First-principles data

crystal, space group, case, method, remark, result
AgAuCu3Al5, "Cm, monoclinic", (100)-plane biaxial strain: -3%, PET-OMat-S (machine-learned potential), -, volume 15.0 Å³ per atom
Ga3N2As, "P3m1, trigonal", with the lattice vectors of Ga3N2P, TPSS, doubtful, density of states within about 0.4 eV of the Fermi level 0.115 states/eV per atom
Ge3Si5, "Amm2, orthorhombic", (100)-plane biaxial strain: +2%, WC, -, lowest optical phonon at the zone centre (negative if imaginary) 76.96 cm⁻¹
Ba8Bi2AsP, "Amm2, orthorhombic", -, rSCAN, doubtful: it includes the strain energy of another functional's geometry, formation energy -0.90 eV per atom